{"compound": "Sc2TiSnN", "space_group": "P4/mmm", "method": "HSE12", "density of states within about 0.4 eV of the Fermi level [states/eV per atom]": 0.599}
{"compound": "La2Mn2CGe2", "space_group": "C2/m", "method": "HSE", "calculated band gap [eV]": 0.00}